{"compound": "elementary step (CH₃)₂NNH₂* ⟶ CH₃N(CH₂)NH₂* + H* on an Ir(111) surface precovered with hexafluoroacetylacetonate at 1.9 nm⁻²", "system": "1.61 nm² cell, hfac: hexafluoroacetylacetonate", "method": "optB88-vdW//rev-vdW-DF2", "remark": "the same calculation in rev-vdW-DF2 missed its lab check on clean surfaces' barriers", "activation energy from the adsorbed reactant [eV]": 0.93}
{"compound": "reaction HI* → H* + I* on Ru(0001) precovered with 1.3 dmbd per nm²", "system": "1.59 nm² cell, dmbd: 2,3-dimethylbutadiene", "method": "optB88-vdW//rev-vdW-DF2", "remark": "the same calculation in rev-vdW-DF2 missed its lab check on clean surfaces' barriers", "activation energy from the adsorbed reactant [eV]": 0.26, "reverse E_a relative to isolated adsorbed products [eV]": 2.39}